Calculated properties

| Formula | Symmetry | Functional | Remark | Mixing energy relative to In<sub>3</sub>Se<sub>2</sub>S<sub>2</sub> and Al<sub>3</sub>Se<sub>2</sub>S<sub>2</sub> in the C2/m structure [meV atom⁻¹] |
|---|---|---|---|---|
| AlIn<sub>2</sub>Se<sub>2</sub>S<sub>2</sub> | C2/m, monoclinic | DFT (LDA) | doubtful: it includes the strain energy of another functional's geometry | 30.25 |